First-principles data

monoclinic hafnia in P2<sub>1</sub>/c, monoclinic, S<sub>O</sub>–Ba<sub>Hf</sub>, charge -1, spin 1/2, on the O site with 3 Hf at a mean 2.08 Å, about C1 symmetry, nucleus: O with 3 Hf at 2.10 to 2.15 Å, 2.54 Å from the atom with the most spin by DD-PBE0 on HSE06 geometries (remark: this charge is never the stable one) => a<sub>iso</sub>(¹⁷O) -13.3 MHz, ¹⁷O anisotropic hfi parameter (A∥ − a)/2 -7.67 MHz, ¹⁷O quadrupolar coupling constant C<sub>Q</sub> 1.67 MHz, spin density integrated over the atom's Voronoi cell 0.046 electrons
theta-aluminum oxide, V<sub>O</sub>–V<sub>O</sub>, charge +1, spin 1/2, on the O site with 3 Al at a mean 1.83 Å and the O site with 3 Al at a mean 1.79 Å, about C1 symmetry, nucleus: O with 4 Al at 1.84 to 1.99 Å, 4.19 Å from the atom with the most spin by DD-PBE0 on HSE06 geometries (remark: this charge is never the stable one) => a<sub>iso</sub>(¹⁷O) -29.2 MHz, ¹⁷O anisotropic hfi parameter (A∥ − a)/2 -3.66 MHz, ¹⁷O quadrupolar coupling constant C<sub>Q</sub> -1.78 MHz, spin density integrated over the atom's Voronoi cell 0.029 electrons